Crystal; Symmetry; System; Functional; Remark; Result; expt.
Hg3AsSe4I; -; two-dimensional structure; HSE06@PBE; doubtful; EA 3.5 eV; -
GaAl2As2P; P3m1, no. 156; -; PBEsol; -; formation enthalpy -0.4 eV per atom; -
B4N3P; Amm2, no. 38; -; rVV10; doubtful; electron effective mass 0.88 m_0; -
ordered MoS0.25Se1.75; P3m1, no. 156; -; GFN1-xTB (tight binding); doubtful: it relaxed to a cell whose proportions differ from the given one's by over 8%; hole effective mass (harmonic mean over directions) 1.415 m_0; -
ordered Cd0.2Hg0.8Te; Imm2, no. 44; -; Stillinger-Weber (force field); -; min. optical phonon freq. at Γ (imag. as negative) 33.19 cm^-1; -
SnGe2SiO8; Cmmm; -; HSE06@PBE; -; calculated band gap Eg 3.7 eV; -
SiC; P3m1, no. 156; -; PBEsol; -; "density ρ 3.049 g/cm³; mean nearest-neighbor separation 1.754 Å; lattice parameter along the a axis 2.866 Å; lattice constant c 12.28 Å; mean distance d_avg of the 4 nearest atoms from the C site 1.758 Å"; SiC (4-layer polytype, P63mc): density = 3.2 g/cm³ (ceramic, sintered, mixed 4H/6H, powder with 1.69 wt% O)
GeSi2O6; C222, no. 21; uniaxially strained by +3% along [001]; rigid-ion Morse (force field); -; "energy relative to the unstrained structure 3.776 meV/atom; uniaxial stress (+ tensile, − compressive) 2.833 GPa"; -